DFT results

According to r²SCAN+rVV10, a Cu adatom on I-covered Cu(100) (θ = 0.25 ML) (remark: not checked against measurements; the added element's arrangement is assumed) has a lowest hopping diffusion barrier of 0.483 eV.

According to r²SCAN (VASP), interstitial iron at an intrinsic stacking fault on the (111) plane of Ge (No. 227) (in the q = 0 charge state) (remark: not checked against measurements) has a ΔE_seg, most favourable site in the fault, negative values favouring segregation of -0.136 eV.

According to r²SCAN+rVV10, a full inhibitor layer of butyltrihydroxysilane (bound by Si(nBu)(OH)3 → SiC4H11O3* + ½ H2) on bare (110) face of molybdenum (1.54 nm² surface unit cell, packing density 5.2 molecules/nm²) (remark: its electronic state is in doubt; other bonds change too) has a largest opening diameter after removal of the most weakly bound molecule of 0.1 Å.

At the r²SCAN+rVV10 level, cubic zinc-blende AlN with 25% of the cations substituted by Nd (fully relaxed Al36Nd12N48 supercell, one special quasi-random structure) shows an ECN of Al of 3.9, an average bond length lav of Al of 1.921 Å, an ECN of Nd of 4.0, an average bond length lav of Nd of 2.302 Å, an ECN of N of 3.3 and an average bond length lav of N of 1.939 Å.